DFT results

We ran PBE0-D3(BJ)/SMD//B3LYP-D4 on the aqueous oxidation of the Si-H bond of Si-H at a corner of a ten-atom cage cut from silicon and capped with H, as on a (111) face (a cluster model of silicon) by HO2⁻ (3 further explicit waters, etchant at 1 mol/L, multistep oxidation) (remark: this method missed its lab check) and found that its Δ‡G at 25 °C (greatest increase from the reactants or any preceding local minimum) is 72.6 kJ/mol and its log10 of the reaction rate per bond in 1/s from the Eyring equation at 25 °C with 1 M etchant is 0.1. When the hydrolysis of the Si-Si bond in SiH(SiH3)F-SiH3 (a cluster model of silicon) in aqueous solution (associative pathway in pure water, 3 extra explicit H2O) is calculated with r²SCAN-D4/SMD//B3LYP-D4 (remark: this method missed its lab check), the Δ‡G at 25 °C (greatest increase from the reactants or any preceding local minimum) is 82.9 kJ/mol and the log10 of the Eyring rate constant per bond (s⁻¹) in pure water at 25 °C is -1.7.